At the r²SCAN level, the (100) surface of SrIrIn5 (P4/mmm) (ending in 3 In over SrIrIn2 and, on the other side, ending in SrIrIn2 over 3 In) shows a mean surface energy of 0.82 J/m² and a mean tensile surface stress averaged over directions of 1.0 N/m.
According to r²SCAN, the (20-1) surface of MnIr2 (Cm) (ending in Mn2Ir over 3 Ir and, on the other side, ending in 3 Ir over Mn2Ir) has a mean surface energy of 2.22 J/m² and a mean tensile surface stress averaged over directions of 3.8 N/m.